With DFT (r2SCAN), we obtain for an In atom (bonded to 5 O and 1 H; to 5 O without the defect; 2.04 Å from the defect) at an O vacancy holding one H (charge -1; as H on metal; the missing O was bonded to 4 In; nearest metals In at 1.7 Å, In at 2.4 Å, In at 2.5 Å, In at 2.5 Å and Zn at 2.8 Å) in amorphous indium zinc oxide with an atomic In:Zn ratio of 2:1 (remark: such values missed their lab check, which had only other elements; a learned potential made the glass; it may ionize in a larger cell; metals trap two of the electrons, and in HSE06 such forms are almost never as stable as charge +1; includes a lasting rearrangement of the glass) a C_Q(¹¹⁵In) of 307 MHz and an EFG tensor asymmetry of 0.42.